The (001) surface plane of nickel monosulfide (NiS) (Fm-3m) (thickness t = 14.0 Å) was studied in GGA-PBE (remark: doubtful: it includes the strain energy of another functional's geometry), where its γ$_{surf}$ equals 0.0 J m⁻².